Simulation summary

compound, space group, case, functional, remark, result
In2SnBi2, C2/m, "substitutional Tl impurity at the In site (Tl_{In}) (2-fold site), 1 in 12", hybrid DFT (HSE06), -, substitution energy -0.03 eV
Co3Pt4Ni2, -, "(100) film, about 8 Å thick (on the ordered crystal's own axes), with Al for the outermost Pt", hybrid DFT (HSE06), -, work function 4.24 eV
GeTiSe3, R-3, "atomically thin sheet, 2 layers", hybrid DFT (HSE06), -, magnetic moment 0.00 μB per atom
TaNbRu5Co, P4/mmm, "neutral Ru vacancy (V_{Ru}) (next to 4 Nb and 8 Ru), 32-atom cell", DFT (r2SCAN), -, density of states within about 0.4 eV of the Fermi level 1.045 states/eV per atom
AlGa3Se6, Cm, -, DFT (r2SCAN), -, hole mass (harmonic mean over directions) 0.507 m_e; energy of mixing from Ga2Se3 and Al2Se3 in the I41md structure 1.497 meV/atom
ZrTaAlC, P63mc, "O substituting for C, 5.56% O", hybrid DFT (HSE06), -, density of states within about 0.4 eV of the Fermi level 0.264 states/eV per atom
Mg4Zn4S7Se, Pm, "Cl substituting for S (site 5 of 7), 1 in 14", DFT (PBEsol), "doubtful: the moment doesn't fit the electron count, so bands are partly filled on this k-mesh", computed widest gap near the Fermi level 1.301 eV; computed gap between filled and empty levels 0.000 eV
In4Al2N3P3, Cm, "neutral In vacancy (V_{In}) (next to 3 N and 1 P), 36-atom cell, from the pure elements", DFT (LDA), doubtful: it includes the strain energy of another functional's geometry, formation energy 2.92 eV
Cu2I3, Cc, "(010)-oriented surface, 6.1 Å film", DFT (r2SCAN), -, density of states within about 0.2 eV of the Fermi level 1.470 states/eV per atom
V10Ge7, P-31m, "neutral V-on-Ge antisite (6-fold site), 34-atom cell, V-rich", hybrid DFT (HSE06), doubtful: it includes the strain energy of another functional's geometry, formation energy 0.16 eV
titanium orthosilicate, P-42_1m, -, rigid-ion Morse (force field), without LO-TO splitting, highest zone-center phonon 962 cm⁻¹
MgCuSb, P6_3mc, -, DFT (PBEsol), -, formation energy -0.23 eV per atom
inverse spinel nickel aluminum oxide, Imma, "neutral Li at an interstitial site (Li_{i}), 28-atom cell, from the pure elements", MS1, doubtful: it includes the strain energy of another functional's geometry, formation energy 2.04 eV
GdPdSb2, P4/nmm, "(101)-oriented surface, 8.0 Å film", optPBE-vdW, doubtful: it includes the strain energy of another functional's geometry, surface energy 0.84 J/m²
Ag2Cu3, P4/mmm, "(100)-oriented surface, 6.9 Å film", hybrid DFT (HSE06), doubtful: it includes the strain energy of another functional's geometry, surface energy 1.11 J/m²
Pd10ZnAg, C2/m, -, DFT (PBEsol), -, density of states within about 0.4 eV of the Fermi level 1.264 states/eV per atom; shear modulus (Hill average) 53.76 GPa; Young's modulus (Hill average) 147.3 GPa; highest zone-centre vibration of the computed cell 230.5 cm⁻¹; energy of mixing from Pd5Zn and Pd5Ag in the C2/m structure -3.233 meV/atom; Poisson's ratio (Hill average) 0.370